Calculated properties

HSE06 gives interstitial N in β-Si3N4 [P63/m] (net spin 1 μB at charge -2 and 0 μB at charge -3, in a metastable form at charge -3) (remark: one charge is never the lowest (negative U); such values missed their lab check) a full width at half maximum of the emission band at 0 K for hole capture at charge -3 of 0.68 eV.
HSE06 predicts that the Co interstitial (Coᵢ) in monoclinic hafnium(IV) oxide (spin-polarized, total moment 1 μB at charge state 0 and 0 μB at charge state -1) (remark: a lower electronic state was found; the host also self-traps holes; such values missed their lab check) has a full width at half maximum of the emission band at 0 K for hole capture at charge -1 of 0.48 eV.
HISS predicts that a Be atom occupying a C lattice site (BeC) in 4H-carborundum [P6₃mc] (quasi-cubic (k) C site, total magnetic moment 0 μB for q = +2 and 1 μB for q = +1, metastable configuration for q = +1) (remark: it has rearranged away from the named sites; one charge is never the lowest (negative U); such values missed their lab check) has an emission FWHM at 0 K for electron capture in charge state +2 of 0.39 eV and a full width at half maximum of the emission band at 0 K for hole capture at charge +1 of 0.41 eV.